DFT-r2SCAN run on Zn at the Σ17 (530)[001] symmetric tilt grain boundary in bcc Mo, substituting for Mo 1.9 Å from the boundary plane, one solute atom per 0.87 nm² (remark: this method missed its lab check) finished: segregation energy from a substitutional site in bulk Mo (negative if bound) = -0.31 eV